Task: estimate the DFT-PBEsol result for Mo3Co3Ag (space group R3m) (at 8 GPa).
Answer: cell length a 2.646 Å, unit-cell edge length c 45.06 Å, crystal density 10.44 g/cm³, average nearest-neighbor distance 2.544 Å and mean Ag-site bond distance (CN = 12) 2.663 Å

Q: What does DFT-HSE06 give for Ni3Ag3Ga2 (space group Pmmm) (on the lattice of Ni3Cu3Ga2)?
A: The mean density of states in a window of roughly ±0.2 eV centred on EF is 0.212 states/eV per atom, the Hill shear modulus is 94.69 GPa, the Young's modulus E in the Hill approximation is 257.6 GPa, the Poisson's ratio νH in the Hill approximation is 0.360, the longitudinal acoustic velocity (polycrystalline average) is 6.189 km/s and the transverse wave speed cT in a polycrystalline solid is 2.893 km/s.

Q: What does DFT-HSE06 give for Sc6Co3AsP2 (space group C2) (at 7.5 GPa)?
A: The calculated band gap is 0.00 eV.

Task: estimate the DFT-PBEsol result for the gallium scandium oxide GaScO3 (space group R3m) (on the lattice of GaAlO3).
Answer: calculated smallest valence-to-conduction band gap at the same k-point 3.165 eV